{"formula": "C6H4BCl3N2Se", "sg": "C2/m", "case": "at 4.5 GPa", "xc": "DFT-LDA", "hole conductivity effective mass (directional harmonic mean) [m0]": 1.462}
{"formula": "MnS", "sg": "I-4m2, #119", "measured": "MnS (α, Fm-3m): ordered moment = 5 μB (for Mn, low temperature, neutron diffraction)", "xc": "v2-sregTM", "hole conductivity effective mass (directional harmonic mean) [m0]": 1.248, "maximum atom-resolved spin moment [μ_B]": 4.160}
{"formula": "Zr2Sn2S5Se3", "sg": "P3m1", "xc": "HSE06+D3", "theoretical electronic band gap [eV]": 1.28}
{"formula": "TaAs2", "sg": "C2/m, #12", "case": "+2% biaxial strain in the (001) plane", "xc": "DFT (PBEsol)", "volume [Å3/atom]": 18.2}
{"formula": "ZnNi2Pd", "sg": "P4/mmm, #123", "xc": "DFT (PBEsol)", "bulk modulus K [GPa]": 190}
{"formula": "LiAgScAlSe4", "sg": "Ama2", "xc": "r2SCAN meta-GGA", "ΔE_f [eV/atom]": -1.13}
{"formula": "GaHg2RbTe4", "sg": "I222, #23", "case": "on the lattice of RbHg2InTe4", "xc": "evGW@r2SCAN", "theoretical minimum direct band gap [eV]": 2.557}
{"formula": "TaScO4", "sg": "Cmmm, #65", "case": "-2% uniaxial strain along [010]", "xc": "WC", "theoretical electronic band gap [eV]": 2.59}
{"formula": "InSbSe2", "sg": "P4/mmm, #123", "xc": "PET-OMat-S (machine-learned potential)", "volume [Å3/atom]": 26.7}
{"formula": "ZnTe", "sg": "P6422", "case": "at 6 GPa", "measured": "ZnTe (F-43m) at ambient pressure: band gap = 2.26 eV (298 K); ZnTe (zinc blende, F-43m) at ambient pressure: hole mass = 0.6 m_e (single value)", "xc": "HSE06 hybrid DFT", "theoretical minimum direct band gap [eV]": 1.843, "hole conductivity effective mass (directional harmonic mean) [m0]": 0.307}
{"formula": "MgNi5As", "sg": "P4/mmm, #123", "xc": "SevenNet-0 (machine-learned potential)", "volume [Å3/atom]": 12.6}
{"formula": "Al5NiPt2Co2", "sg": "Amm2, #38", "case": "+2.4% uniaxial strain along [010]", "xc": "vdW-DF-cx", "net spin moment [Bohr magnetons per atom]": 0.02}
{"formula": "SrLi2GeSe4", "sg": "I-42m, #121", "case": "at 1.5 GPa", "xc": "DFT (PBEsol)", "hole conductivity effective mass (directional harmonic mean) [m0]": 0.549, "median of the optical transition energies [eV]": 5.178}
{"formula": "β-TiAl2O5", "case": "+2.4% biaxial strain in the (001) plane", "xc": "TASK", "CBM effective mass [m0]": 3.01}
{"formula": "Au4Li3NaBr8", "sg": "R-3m, #166", "case": "-1.2% biaxial strain in the (0001) plane", "xc": "r2SCANh", "theoretical electronic band gap [eV]": 3.80}
{"formula": "Cu8CoTi7", "sg": "Pmm2, #25", "case": "+3% uniaxial strain along [001]", "xc": "r2SCAN meta-GGA", "maximum first-shell Co–neighbour separation r_max [angstrom]": 3.134, "mean ε_trans [%]": -1.140}
{"formula": "Y2O", "sg": "P-3m1, #164", "case": "on the lattice of Sc2O", "xc": "HSE12s", "DOS near E_F (about ±0.2 eV) [states/eV per atom]": 0.613, "average Fermi velocity [10⁵ m/s]": 3.396}
{"formula": "Sc2Tl2As2O", "sg": "I4/mmm, #139", "case": "on the lattice of K2Sc2As2O", "xc": "DFT-LDA", "DOS near E_F (about ±0.2 eV) [states/eV per atom]": 0.195}
{"formula": "PdFeTa3", "sg": "Cmme, #67", "xc": "MACE-MPA-0 (machine-learned potential)", "lowest zone-centre optic mode frequency (negative when imaginary) [1/cm]": 45.87}
{"formula": "Pd3LuB", "sg": "Pm-3m, #221", "xc": "PBEsol+DMFT", "m*/m_band": 1.018}
{"formula": "GdSCl", "sg": "P4/nmm", "xc": "B3PW91", "theoretical electronic band gap [eV]": 2.29}
{"formula": "ZnSc2SnO6", "sg": "R3", "xc": "r2SCAN meta-GGA", "strong-absorption edge at α = 10 × 10⁴ cm⁻¹ [eV]": 4.774, "reflectance (589 nm) [%]": 12.63, "refractive index n (λ = 589 nm)": 2.103, "k (589 nm)": 0.000, "refractive index n (λ = 193 nm)": 2.497, "k (193 nm)": 1.209}
{"formula": "InAl3STe5", "sg": "Cm", "case": "at 3 GPa", "xc": "rVV10", "theoretical electronic band gap [eV]": 0.46}
{"formula": "Ti3S2Se2Te2", "sg": "P3m1, #156", "xc": "r2SCAN+rVV10", "DOS near E_F (about ±0.2 eV) [states/eV per atom]": 0.552}